Simulation summary

Crystal; Space group; Case; Functional; Computed energy gap [eV]
Pt2PdSn6; P-3m1; -; DFT-HSE06; 0.0
LiAuP2; C2/m; (010) surface, film thickness 14.5 Å; HSEsol; 0.0
Co2WSiGe; Cmcm; -; DFT-PBEsol; 0.0
MgMnZn6; Amm2; (010) surface, film thickness 12.4 Å; DFT-HSE06; 0.0
CoPdNi4; P3m1; (11-20) surface, film thickness 6.3 Å; DFT-HSE06; 0.0
YCo4Sn2Ge4; I-42m; (001) surface, film thickness 8.3 Å; DFT-r2SCAN; 0.0
Pt6Ga8Ge; R-3; (10-11) surface, film thickness 11.8 Å; DFT-PBEsol; 0.0
CTa2; -; slab model of the (11-20) surface, thickness ≈ 8 Å; DFT (LDA); 0.0